{"formula": "shandite-type SnInCo3S2", "case": "neutral S-on-Sn antisite defect, supercell size: 28 atoms", "xc": "PBE", "remark": "doubtful: the moment doesn't fit the electron count, so bands are partly filled on this k-mesh", "total magnetic moment per cell [μ_B]": 1.83, "max. atomic spin moment ms [μ_B]": 0.237}
{"formula": "tetragonal ZnF2", "case": "Au incorporated on the Zn sublattice, 1 out of 8", "xc": "PBE+D4", "total magnetic moment per cell [μ_B]": 1, "max. atomic spin moment ms [μ_B]": 0.649}
{"formula": "high-temperature clinoenstatite (MgSiO3)", "sg": "No. 15", "case": "N incorporated on the O sublattice (3-fold site), dopant: N, 8.33%", "xc": "PBEsol", "total magnetic moment per cell [μ_B]": 1}
{"formula": "TiMg2GeO6", "sg": "No. 146", "case": "F incorporated on the O sublattice (site 2 of 2), 1 out of 24", "xc": "PBE", "total magnetic moment per cell [μ_B]": 0.999, "max. atomic spin moment ms [μ_B]": 0.336}